Within DFT-PBEsol, Li$_6$Sr$_4$TaNbN$_8$ (#5) is found to have a direction-averaged hole mass m$_h$ (harmonic mean) of 1.791 m_0 and a median optical transition energy of 5.729 eV.
CaCdPH (#186) was studied in DFT (r2SCAN), where its direction-averaged hole mass m$_h$ (harmonic mean) equals 0.646 m_0.
B-Ta$_2$O$_5$ (uniaxial [100] strain of -1.5%) was studied in AK13 (remark: doubtful), where its direction-averaged hole mass m$_h$ (harmonic mean) equals 5.590 m_0.
Within r²SCAN+D3(BJ)-ATM, C$_8$H$_{20}$Cl$_4$Se$_2$Sn (#14) (at a pressure of 2 GPa) is found to have a direction-averaged hole mass m$_h$ (harmonic mean) of 2.501 m_0.
Within DFT-PBEsol, Cd$_2$ZnSSe$_2$ (#36) (uniaxial [100] strain of +2.4%) is found to have a direction-averaged hole mass m$_h$ (harmonic mean) of 0.248 m_0, an energy relative to the unstrained structure of 2.245 meV per atom and a σ (uniaxial, tension positive) of 1.274 GPa.
Within DFT (r2SCAN), orthorhombic Mg2Hg3SeSTe3 (C222_1, no. 20) (fixed Mg2Cd3SeSTe3 cell) is found to have a direction-averaged hole mass m$_h$ (harmonic mean) of 0.237 m_0.
ordered Sn$_{1.5}$Ge$_{1.5}$Cl$_8$ (#1) ([100] axis strained by +4.5%, remaining dimensions unchanged) was studied in r²SCAN+rVV10, where its direction-averaged hole mass m$_h$ (harmonic mean) equals 1.215 m_0, its energy relative to the unstrained structure equals 4.430 meV per atom and its σ (uniaxial, tension positive) equals 1.061 GPa.
Within r²SCAN+D3(BJ), ordered P$_2$Te$_{0.25}$Se$_{2.75}$ (#1) (remark: doubtful) is found to have a direction-averaged hole mass m$_h$ (harmonic mean) of 0.822 m_0.
AgBi2S3Cl (P21/m) (-2% biaxial strain in the (001) plane) was studied in DFT-PBEsol, where its direction-averaged hole mass m$_h$ (harmonic mean) equals 0.483 m_0, its energy relative to the unstrained structure equals 4.410 meV per atom and its ⟨σ$_∥$⟩ (tension positive) equals -1.509 GPa.
InGaTeS (#8) (ordered Cm structure with 50% unlike-atom pairs) was studied in rev-vdW-DF2 (remark: doubtful: the gap is so narrow that the bands may be inverted), where its direction-averaged hole mass m$_h$ (harmonic mean) equals 0.298 m_0.
Sn2BiScSe2S3 (Cm) (+2.4% biaxial strain in the (001) plane) was studied in OFR2, where its direction-averaged hole mass m$_h$ (harmonic mean) equals 0.418 m_0.
GaB3N2As2 (Pmm2) was studied in r²SCAN+D3(BJ) (remark: doubtful: the gap is so narrow that the bands may be inverted), where its direction-averaged hole mass m$_h$ (harmonic mean) equals 0.153 m_0.
Within rev-vdW-DF2, CO$_2$ (#205) (at a pressure of 1.5 GPa) (remark: doubtful) is found to have a direction-averaged hole mass m$_h$ (harmonic mean) of 3.847 m_0.
Within r²SCAN+D3(BJ), Ga$_5$Al$_3$Se$_7$S (#156) (at a pressure of 2 GPa) is found to have a direction-averaged hole mass m$_h$ (harmonic mean) of 0.460 m_0.
Within DFT-PBEsol, Na$_4$BaAs$_2$ (#166) ((10-10) plane strained biaxially by +3%) is found to have a direction-averaged hole mass m$_h$ (harmonic mean) of 0.181 m_0, an energy relative to the unstrained structure of 7.604 meV per atom and a ⟨σ$_∥$⟩ (tension positive) of 1.471 GPa.
InGaMgO$_4$ (#160) ((0001) plane strained biaxially by -1.6%) was studied in DFT (LDA) (remark: doubtful), where its direction-averaged hole mass m$_h$ (harmonic mean) equals 2.640 m_0.
Within DFT-PBEsol, PbNb6O16 (Amm2) (remark: doubtful) is found to have a direction-averaged hole mass m$_h$ (harmonic mean) of 1.951 m_0.
Within vdW-DF2, HfZrMo$_4$O$_{16}$ (#5) (under biaxial strain of +1% in the (001) plane, other dimensions fixed) (remark: doubtful) is found to have a direction-averaged hole mass m$_h$ (harmonic mean) of 2.139 m_0.
Within DFT (r2SCAN), Cd$_2$HgZnS$_4$ (#6) ((001) plane strained biaxially by +3%) is found to have a direction-averaged hole mass m$_h$ (harmonic mean) of 0.355 m_0, an energy relative to the unstrained structure of 11.44 meV per atom and a ⟨σ$_∥$⟩ (tension positive) of 2.625 GPa.
LaInWO$_6$ (#149) was studied in DFT (r2SCAN) (remark: doubtful), where its direction-averaged hole mass m$_h$ (harmonic mean) equals 2.027 m_0.
ScLaAl$_2$O$_6$ (#164) was studied in DFT-PBEsol, where its direction-averaged hole mass m$_h$ (harmonic mean) equals 1.657 m_0, its VRH shear modulus G equals 69.86 GPa, its Hill-averaged Young's modulus equals 185.2 GPa, its elastic stiffness coefficient c$_{11}$ equals 229.1 GPa and its elastic stiffness coefficient c$_{12}$ equals 127.1 GPa.
GeCO$_4$ (#82) was studied in DFT-PBEsol (remark: doubtful), where its direction-averaged hole mass m$_h$ (harmonic mean) equals 3.986 m_0.
Within DFT (r2SCAN), Zr$_3$Pt$_2$NiSi$_3$ (#156) (lattice fixed to that of Ti$_3$Pt$_2$NiSi$_3$) is found to have a direction-averaged hole mass m$_h$ (harmonic mean) of 1.317 m_0, a VRH shear modulus G of 92.57 GPa, a Hill-averaged Young's modulus of 248.9 GPa, an elastic stiffness coefficient c$_{11}$ of 386.9 GPa and an elastic stiffness coefficient c$_{12}$ of 208.2 GPa.
Cd$_2$GeSiN$_4$ (#121) ((001) plane strained biaxially by +3%) was studied in DFT (r2SCAN), where its direction-averaged hole mass m$_h$ (harmonic mean) equals 1.686 m_0, its energy relative to the unstrained structure equals 17.52 meV per atom and its ⟨σ$_∥$⟩ (tension positive) equals 7.389 GPa.